Computed values

MgCd$_{4}$Te$_{5}$ (magnesium cadmium telluride) (I$\bar{4}$m2)
functional: PBEsol
remark: doubtful
relative permittivity ε$_{r}$ (electronic contribution, averaged over directions): 8.077
direction-averaged n(0): 2.842

CuGaSnSe$_{4}$ (copper gallium tin selenide) (I$\bar{4}$)
functional: PET-OMat-S (machine-learned potential)
lowest q = 0 optical phonon frequency ν$_{opt}$ (minus sign if imaginary): 63.95 cm⁻¹
average lattice thermal conductivity at 300 K: 4.374 W/mK
κ$_{lat}$ ⊥ c at 300 K: 3.946 W/mK
c-axis lattice thermal conductivity at 300 K: 5.231 W/mK
average lattice thermal conductivity of the isotopically pure crystal at 300 K: 4.449 W/mK